Simulation summary

Task: estimate the HSE06 result for Co on the B site (CoB) in c-BN (charge 0, spin 1, about Cs symmetry, nucleus: B with 4 N at 1.55 to 1.58 Å, 2.58 Å from the atom with the most spin, mean of 2 alike) (remark: in a test radical the isotropic part was over 25% off the all-electron value).
Answer: ¹¹B isotropic HFCC 0.62 MHz and dipolar hyperfine coupling T of ¹¹B (A∥ = a_iso + 2T) 1.29 MHz